Calculated properties

| Crystal | Case | Method | r(Si–Cl) for the bond formed, product structure [Å] |
|---|---|---|---|
| Si(100)-(2×1), with one H on each dimer atom | reaction Si-H* + SiHCl3 → Si-Cl* + SiH2Cl2, 1.18 nm² cell | r²SCAN+rVV10 | 2.08 |